HSE06 predicts that the (11-20) facet of Cl6 In1 Ni1 Rb1 (P312, #149) (d_slab = 6.3 Å) has an average nearest-neighbor distance of 2.430 Å, a film thickness measured between the outermost atomic centers of 6.414 Å and a minimum distance between any two atoms of 2.209 Å. r²SCAN predicts that the (110) facet of ordered PbS0.8Se0.2 (I4/m, #87) (d_slab = 13.3 Å) has an average nearest-neighbor distance of 2.764 Å, a film thickness measured between the outermost atomic centers of 11.82 Å and a minimum distance between any two atoms of 2.666 Å. r²SCAN gives the (100) facet of Al2 Au1 Zr2 (P4/mbm, #127) (d_slab = 13.1 Å) an average nearest-neighbor distance of 2.678 Å, a film thickness measured between the outermost atomic centers of 12.12 Å and a minimum distance between any two atoms of 2.523 Å. HSE06+D3 gives a two-dimensional (2D) nanosheet of Al2 Mg2 Se3 Te2 (P-3m1, #164) (layer number N = 1) an average nearest-neighbor distance of 2.514 Å, a distance between the outermost atomic planes of 12.89 Å and an a of 4.027 Å.